r2SCAN meta-GGA gives Sc5Pd6Zn in Immm a wavelength of the dip in R(λ) of 410 nm and a R at the reflectance dip of 27 %.
r2SCAN meta-GGA gives ZrB12 in Fm-3m a wavelength of the dip in R(λ) of 590 nm and a R at the reflectance dip of 18 %.
r2SCAN meta-GGA predicts that FeNi2Cu in Pmmm has a wavelength of the dip in R(λ) of 610 nm and a R at the reflectance dip of 61 %.
r2SCAN meta-GGA gives Ag2GaS3 in Imm2 a wavelength of the dip in R(λ) of 700 nm and a R at the reflectance dip of 9 %.
r2SCAN meta-GGA gives HfCoZnAl in F-43m a wavelength of the dip in R(λ) of 430 nm and a R at the reflectance dip of 46 %.
r2SCAN meta-GGA gives Ba3Mg7Al2 in R-3m a wavelength of the dip in R(λ) of 620 nm and a R at the reflectance dip of 60 %.
r2SCAN meta-GGA gives BaSrCa2Rh in P4/mmm a wavelength of the dip in R(λ) of 610 nm and a R at the reflectance dip of 46 %.
r2SCAN meta-GGA predicts that PaSc3Ru3 in R3m has a wavelength of the dip in R(λ) of 460 nm and a R at the reflectance dip of 51 %.
r2SCAN meta-GGA predicts that Sr2Mg6Al3 in P-62m has a wavelength of the dip in R(λ) of 580 nm and a R at the reflectance dip of 55 %.
r2SCAN meta-GGA predicts that CaLa2Cu3 in P4/mmm has a wavelength of the dip in R(λ) of 610 nm and a R at the reflectance dip of 46 %.
r2SCAN meta-GGA predicts that NbNi4Ag in F-43m has a wavelength of the dip in R(λ) of 550 nm and a R at the reflectance dip of 57 %.
r2SCAN meta-GGA predicts that Ag3In in Pmmn has a wavelength of the dip in R(λ) of 520 nm and a R at the reflectance dip of 52 %.
r2SCAN meta-GGA gives HfPd2Cu in P4/mmm a wavelength of the dip in R(λ) of 420 nm and a R at the reflectance dip of 38 %.
r2SCAN meta-GGA gives CuGa2Se4 in I-42m a wavelength of the dip in R(λ) of 680 nm and a R at the reflectance dip of 12 %.
r2SCAN meta-GGA predicts that SrPt2B in P6222 has a wavelength of the dip in R(λ) of 410 nm and a R at the reflectance dip of 40 %.
r2SCAN meta-GGA gives Zr2CoRu in P4/mmm a wavelength of the dip in R(λ) of 620 nm and a R at the reflectance dip of 47 %.